When CH3CCHC(CH)O* → CH3CCHC(C)O* + H* on Mo(321) is calculated with r²SCAN+rVV10//rev-vdW-DF2 (remark: not checked against measurements), the reaction energy E_rxn, non-interacting separate adsorbates is -0.72 eV.
When BHN(C(CH3)(NCH3))(CH3)* → Me-amd* + BH* on the Ru(10-15) surface (Me-amd: N,N'-dimethylacetamidinate) is calculated with r²SCAN+rVV10//rev-vdW-DF2 (remark: not checked against measurements; a bond is so stretched that an adsorbate may be little more than its pieces), the reaction energy E_rxn, non-interacting separate adsorbates is -0.29 eV.